Computed values

compound; case; functional; remark; harmonic vibrational wavenumber ν̃ [cm-1]; harmonic wavenumber after deuteration (H → D) [cm-1]
α-cristobalite SiO₂(101) with a single-silanol density of 4.9 nm⁻²; "band of the Zn-O stretch of OH bonded to Zn (mixed with the Zn-O stretch of O bonded to Si and Zn; motion of the slab's own bonds; one mode per cell) at the reacting site before the step Zn-O-H* + Hf(NMe2)4 → Zn-O-Hf(NMe2)3* + HNMe2 (earlier: ZnMe2 binds at O-H and loses Me as CH4, then H2O replaces the grafted group's Me with OH, releasing CH4), 1.6 nm² cell"; r²SCAN+rVV10; "such values missed their lab check in r2SCAN+rVV10; less sure, as it couples to atoms that were held"; 671; 659